First-principles data

Task: estimate the r²SCAN result for a neutral C vacancy defect ($\mathrm{Vac_{C}}$) (site 1 of 2) in Hf$_5$Ga$_2$C$_3$ (C2/m) (supercell size: 30 atoms, reference: pure elements).
Answer: defect formation energy 3.66 eV

Task: estimate the PET-OMat-S (machine-learned potential) result for Se substituting for P in LaCo2SiP (I4mm) (1 in 5).
Answer: substitution energy E$_{sub}$ 0.69 eV